Calculated properties

Q: What does r2SCAN give for an O atom (neighbours Ga at 1.79 Å (which has 3 O), Zn at 1.97 Å (5 O), Zn at 2.00 Å (5 O); 2.6 Å from the defect) at an O vacancy (charge +1; the missing O was bonded to 1 In, 1 Ga and 2 Zn; nearest metals Ga at 1.9 Å, Zn at 2.0 Å, In at 2.5 Å, Zn at 2.6 Å and Zn at 3.3 Å) in InGaZnO$_4$ in the amorphous state (remark: a learned potential made the glass; it may ionize in a larger cell; this form is never the stable one in HSE06)?
A: The s-projected atomic spin population (PAW sphere) is 0.006 electrons and the spin-up minus spin-down p occupancy of the atom's PAW sphere is 0.054 electrons.